DFT results

zinc-blende GaP (space group F-43m) was studied in HSE06@PBE, where its theoretical minimum direct band gap equals 2.840 eV. Experiment gives GaP (F-43m) a smallest direct gap of 2.78 eV (zincblende, 300 K).